First-principles data

## tetragonal Hf2Ti2CN3 in P4/mmm
AM05 results
mean density of states in a window of roughly ±0.4 eV centred on EF: 0.360 states/eV per atom

## trigonal La7YCo3 in P3
r2SCAN meta-GGA results
mean density of states in a window of roughly ±0.4 eV centred on EF: 1.018 states/eV per atom

## tetragonal In2CuMnS4 in I-42m, neutral Vac_{S}, 32-atom host supercell
r2SCAN+rVV10 results
mean density of states in a window of roughly ±0.4 eV centred on EF: 0.135 states/eV per atom
spin polarisation in the vicinity of the Fermi level: 9.49 %
net magnetic moment of the simulation cell (spin only): 17.99 Bohr magnetons
maximum local spin moment: 4.308 Bohr magnetons

## tetragonal Ca2RhIr3Sn4 in P-4m2, neutral Vac_{Ir} (4-fold site), 30-atom host supercell
SG4 results
mean density of states in a window of roughly ±0.4 eV centred on EF: 0.519 states/eV per atom

## tetragonal Y2HfIr3 in P4/mmm
r2SCAN+SOC results
mean density of states in a window of roughly ±0.4 eV centred on EF: 0.466 states/eV per atom

## Pd2Cu13 in P-1, neutral Cu vacancy (site 2 of 7), 30-atom cell
HSE06 hybrid DFT results
mean density of states in a window of roughly ±0.4 eV centred on EF: 0.232 states/eV per atom

## tetragonal Fe4Pt3Pd in P4/mmm
DFT (PBEsol) results
mean density of states in a window of roughly ±0.4 eV centred on EF: 0.767 states/eV per atom
spin polarisation in the vicinity of the Fermi level: -34.61 %
maximum local spin moment: 2.923 Bohr magnetons

## monoclinic Mg8Pt4Pd2ZnIn in P2/m
DFT (PBEsol) results
mean density of states in a window of roughly ±0.4 eV centred on EF: 0.314 states/eV per atom
E_mix (ref. Mg4Pt2PdIn and Mg4Pt2PdZn, both R-3m): 1.739 meV atom⁻¹

## CaRuRhC2 in I-4m2
r2SCAN meta-GGA results
mean density of states in a window of roughly ±0.4 eV centred on EF: 0.337 states/eV per atom

## tetragonal BaMgAg in I4/mmm, neutral Vac_{Ag}, 30-atom host supercell
HSE03 results
mean density of states in a window of roughly ±0.4 eV centred on EF: 0.715 states/eV per atom

## trigonal V8Ga2C3N3 in P-3m1, B_{C} (site 1 of 2), with 16.7% boron
DFT-LDA results
mean density of states in a window of roughly ±0.4 eV centred on EF: 0.620 states/eV per atom

## trigonal K3ZrTa2O9 in P-3m1
HSE06 hybrid DFT results
mean density of states in a window of roughly ±0.4 eV centred on EF: 0.345 states/eV per atom

## tetragonal Ag2CuAl in P4mm, Zn_{Al}, 1/8 substitution
DFT (PBEsol) results
mean density of states in a window of roughly ±0.4 eV centred on EF: 0.256 states/eV per atom

## monoclinic TiCu3O4 in Cm, Zn_{Cu} (3-fold site), 1/9 substitution
DFT (PBEsol) results
remark: doubtful: the average over energy may be far from the value at the Fermi level itself, and can even change the other way
mean density of states in a window of roughly ±0.4 eV centred on EF: 0.382 states/eV per atom

## monoclinic PtNb2Se6 in C2/m, neutral O_{i}, 27-atom host supercell
rVV10 results
mean density of states in a window of roughly ±0.4 eV centred on EF: 0.252 states/eV per atom

## tetragonal Ag3GaTe4 in I-42m
HSE06 hybrid DFT results
mean density of states in a window of roughly ±0.4 eV centred on EF: 0.534 states/eV per atom